DFT results

- La1 O3 Y1 in R3c: HSE06 hybrid DFT calculated bandgap energy 5.79 eV
- ReO3-type WO₃: DFT (PBEsol) Poisson's ratio ν_H in the Hill approximation 0.275, longitudinal wave velocity of the polycrystalline aggregate 7.773 km/s, aggregate shear-wave velocity V_S 4.329 km/s, elastic Debye temperature θ_D 598.4 K; vs observed: WO3 (phase not stated): Debye temperature = 380 K (1 to 55 K, calorimetric, heat capacity)